Calculated properties

Calculations on Li₂HF (space group C2/m, No. 12) with PBEsol yield a static ε_r of 10.
With BEEF-vdW, we obtain for trirutile MgBi₂O₆ (remark: without LO-TO splitting) a highest optical phonon frequency at Γ of 604 1/cm.
Calculations on LaFe2P2 (space group I4/mmm) (at 6 GPa) with HSE06 yield an atomic volume of 15 Å3/atom.
Calculations on Sc3HfN4 (space group Cmmm) with HSE06 yield a θ_D from elastic constants of 760.8 K.
With HSE06, we obtain for RbHgBiBr6 (space group P312) a calculated band gap E_g of 3.4 eV.
Calculations on RbCu₃S₂ (space group C2/m, No. 12) with PBEsol (remark: without LO-TO splitting) yield a highest optical phonon frequency at Γ of 326 1/cm.
With HSE06+D3(BJ), we obtain for In2Ga2STe2Se (space group Pm) a heat of formation of -0.5 eV atom⁻¹.
Calculations on Ag₂ScAlO₄ (space group P3̄m1, No. 164) (superlattice with 1/1 periodicity) with SCAN (remark: doubtful: it includes the strain energy of another functional's geometry) yield a heat of formation of -2.3 eV atom⁻¹.
Calculations on Hf2TiC3 (space group I4/mmm) with WC yield an electronic DOS in a window of about ±0.2 eV centered on the Fermi energy of 0.141 states/eV per atom.
With PBEsol, we obtain for BaTiV₂O₈ (space group P3̄m1, No. 164) an electron band mass of 1.03 mₑ.
Calculations on Mg4SSe3 (space group Pm-3m) (+0.8% uniaxial strain along [110]) with DSH yield a calculated band gap E_g of 3.0 eV.
With PBEsol, we obtain for ZrAu₂In (space group Pmmm, No. 47) a heat of formation of -0.4 eV atom⁻¹.
Calculations on NiRh₃Al₆ (space group Amm2, No. 38) with MACE-MPA-0 (machine-learned potential) yield an atomic volume of 14 Å3/atom.
Calculations on TiMoTaSe6 (space group P3m1) with optB88-vdW (remark: doubtful: it includes the strain energy of another functional's geometry) yield a heat of formation of -0.8 eV atom⁻¹.
Calculations on Li₂TlI₃ (space group P4̄m2, No. 115) (at a pressure of 3 GPa) with PBEsol (remark: without LO-TO splitting) yield a highest optical phonon frequency at Γ of 418 1/cm.
With PET-OMat-S (machine-learned potential), we obtain for Nb₄WCN₄ (space group P6̄m2, No. 187) a lowest q = 0 optical phonon frequency ν_opt (minus sign if imaginary) of 87.75 1/cm.